Simulation summary

According to DFT-HSE06, a neutral S vacancy (site 3 of 3) in orthorhombic Na2Ga2GeS6 (Fdd2) (44-atom supercell) has a mean radial displacement of the defect's first coordination shell (positive outward) of -0.347 Å and a maximum host-atom displacement of 0.802 Å.

At the r²SCAN+SOC level, neutral antisite Sc on the Ga sublattice (site 1 of 3) in orthorhombic Sc4Ga3Ge (Pmm2) (32-atom cell, chemical potentials of the pure elements) (remark: doubtful: it includes the strain energy of another functional's geometry) shows an E_form of 2.54 eV.

According to BEEF-vdW, substitutional Ga on the B site in tetragonal Sc2Rh4Cu2B (I4/mmm) (substituted fraction x = 1/4) has an average DOS within approximately ±0.4 eV of the Fermi level of 0.369 states/eV per atom.

According to DFT-r2SCAN, the monoclinic Sn2SiGe2 (010) surface (C2/m) (5.7 Å thick layer) has an average DOS within approximately ±0.2 eV of the Fermi level of 0.377 states/eV per atom.